Crystal, Space group, Functional, Result
Mn3K2Br8, C2/m, r²SCAN+U+rVV10, field gradient Vzz (K) -1.55 ×10²¹ V/m²; field gradient's asymmetry (K) 0.13; quadrupole coupling size (K) 2.26 MHz; highest NQR line (K) 1.14 MHz
TiEuO3Cl, C2/m, r2SCAN, field gradient Vzz (Ti) 3.68 ×10²¹ V/m²; field gradient's asymmetry (Ti) 0.47; quadrupole coupling size (Ti) 22.0 MHz; highest NQR line (Ti) 4.60 MHz; field gradient Vzz (Cl) 2.42 ×10²¹ V/m²; field gradient's asymmetry (Cl) 0.62
Pd2Ni2TiZrHfAs4, Pm, r2SCAN, field gradient Vzz (Hf) -12.1 ×10²¹ V/m²; field gradient's asymmetry (Hf) 0.78; quadrupole coupling size (Hf) 985 MHz; highest NQR line (Hf) 197 MHz; field gradient Vzz (Zr) -1.44 ×10²¹ V/m²; field gradient's asymmetry (Zr) 0.00
Ga3In5Ba2, P-4m2, r2SCAN, field gradient Vzz (Ba) 3.24 ×10²¹ V/m²; field gradient's asymmetry (Ba) 0.00; quadrupole coupling size (Ba) 18.5 MHz; highest NQR line (Ba) 9.25 MHz
CuIrZr4, I422, r2SCAN, field gradient Vzz (Zr) -8.33 ×10²¹ V/m²; field gradient's asymmetry (Zr) 0.66; quadrupole coupling size (Zr) 35.4 MHz; highest NQR line (Zr) 9.91 MHz; field gradient Vzz (Cu) -1.52 ×10²¹ V/m²; field gradient's asymmetry (Cu) 0.00
Rh2Mg2Y, P4/mbm, r2SCAN, field gradient Vzz (Rh) 10.9 ×10²¹ V/m²; field gradient's asymmetry (Rh) 0.82
SrMn3C4O12, R32, r²SCAN+U, field gradient Vzz (Sr) -4.50 ×10²¹ V/m²; field gradient's asymmetry (Sr) 0.00; quadrupole coupling size (Sr) 33.2 MHz; highest NQR line (Sr) 5.53 MHz; field gradient Vzz (Mn) -1.02 ×10²¹ V/m²; field gradient's asymmetry (Mn) 0.75
Ti2Cu, Cmcm, r2SCAN, field gradient Vzz (Cu) 1.01 ×10²¹ V/m²; field gradient's asymmetry (Cu) 0.83; quadrupole coupling size (Cu) 5.37 MHz; highest NQR line (Cu) 2.98 MHz